Computed values

- MoCu$_{2}$Cl$_{6}$ in R3, ultrathin sheet, 2L: r2SCAN meta-GGA work function φ 6.0 eV
- CuPd$_{2}$Mg$_{6}$ (11$\bar{2}$0) surface in P$\bar{3}$m1, 9.1 Å thick: r2SCAN+SOC work function φ 3.9 eV
- RuLa$_{5}$Te$_{4}$, (001)-oriented slab, roughly 10 angstroms thick, using the ordered phase's crystallographic axes, outermost ruthenium atoms replaced by iron: HSE06 hybrid DFT work function φ 3.2 eV
- Ga$_{6}$Au$_{3}$Sr$_{2}$ (10$\bar{1}$0) surface in P$\bar{6}$2m, 6.8 Å thick: AM05 work function φ 2.9 eV
- CuMg$_{2}$Ca$_{2}$, (11$\bar{2}$0)-oriented slab, roughly 8 angstroms thick, using the ordered phase's crystallographic axes, outermost calcium atoms replaced by lithium: DFT (PBEsol) work function φ 3.4 eV
- Mo$_{2}$WTa (010) surface in Imm2, 9.0 Å thick: r2SCAN meta-GGA work function φ 4.6 eV
- La3FeC3 in Cmcm, (001) surface, 5.4 Å film: HSE12s (remark: doubtful) work function φ 2.4 eV
- AgLa$_{2}$Sr (110) surface in P4mm, 8.0 Å thick: HSE06 hybrid DFT work function φ 2.7 eV
- BiInCuCo (010) surface in Pmc2$_{1}$, 5.5 Å thick: PBEsol+SOC work function φ 4.3 eV
- TiS$_{2}$ (titanium disulphide), $\mathrm{Ta_{Ti}}$ center in a sheet, with 6.25% tantalum: DFT-LDA work function φ 5.9 eV
- Sc6SiSe5 in C2/m, (010) surface, 5.7 Å film: r2SCAN meta-GGA work function φ 3.0 eV
- BiYLa (100) surface in P4/nmm, 4.6 Å thick: HISS work function φ 3.0 eV
- InBa$_{4}$O, (001)-oriented slab, roughly 9 angstroms thick, using the ordered phase's crystallographic axes, outermost barium atoms replaced by lead: DFT (PBEsol) work function φ 2.4 eV
- Ni$_{3}$Pt$_{4}$W$_{2}$, (100)-oriented slab, roughly 8 angstroms thick, using the ordered phase's crystallographic axes, outermost nickel atoms replaced by copper: HSE03 work function φ 4.1 eV
- PtCuSb (110) surface in Cmce, 9.8 Å thick: r2SCAN meta-GGA work function φ 4.6 eV
- Al$_{2}$Ir$_{6}$B (111) surface in Fm$\bar{3}$m, 4.5 Å thick: vdW-DF-cx work function φ 5.2 eV
- Pd4AgSn, (100) film, about 8 Å thick (on the ordered crystal's own axes), with Ni for the outermost Pd: TM (remark: doubtful) work function φ 4.3 eV
- Y$_{3}$Sb$_{2}$S (10$\bar{1}$0) surface in P$\bar{3}$m1, 14.4 Å thick: DFT-LDA work function φ 3.7 eV
- Bi$_{4}$Rh$_{2}$Mg (10$\bar{1}$1) surface in R$\bar{3}$m, 7.7 Å thick: DFT (PBEsol) work function φ 4.2 eV
- V$_{5}$Ti (110) surface in C2/m, 10.9 Å thick: r2SCAN+rVV10 work function φ 3.9 eV
- VTiN (11$\bar{2}$0) surface in P3m1, 7.2 Å thick: HSE06 hybrid DFT (remark: doubtful: this k-mesh is coarse for a metal) work function φ 3.1 eV
- GaNiV (110) surface in I4mm, 11.3 Å thick: DFT-LDA work function φ 4.5 eV
- TiLaGe (100) surface in P4/nmm, 6.2 Å thick: DFT (PBEsol) work function φ 3.3 eV
- Ga$_{3}$MgCa (100) surface in I$\bar{4}$m2, 6.3 Å thick: r2SCAN+D4 (remark: doubtful: the cells may differ in a second way, such as a distortion that only some of them made, so their differences needn't come from the stated change) work function φ 4.0 eV
- In$_{2}$Se (diindium selenide) in Cmcm, (001)-oriented surface, 12.0 Å thick: DFT-LDA work function φ 4.4 eV
- TiAuAl in P-6m2, (11-20) surface, 10.9 Å film: MS-B86bl work function φ 4.4 eV
- ZrNi4P2 in P42/mnm, (001) surface, 8.9 Å film: DFT (PBEsol) work function φ 4.6 eV
- SnAuYCa (110) surface in F$\bar{4}$3m, 7.8 Å thick: HSE06 hybrid DFT (remark: doubtful) work function φ 3.4 eV
- MoNbTaP$_{3}$ (010) surface in Amm2, 8.1 Å thick: r2SCAN+SOC (remark: doubtful: the cells may differ in a second way, such as a distortion that only some of them made, so their differences needn't come from the stated change) work function φ 4.3 eV
- Bi$_{2}$HgSn$_{2}$ (100) surface in P4/mbm, 8.6 Å thick: DFT (PBEsol) (remark: doubtful) work function φ 4.2 eV
- Sc3Ru2Co in Cmmm, (010) surface, 19.9 Å film: r2SCAN meta-GGA work function φ 4.2 eV
- RhCa$_{2}$ (111) surface in Fm$\bar{3}$m, 11.8 Å thick: HSE06 hybrid DFT work function φ 2.6 eV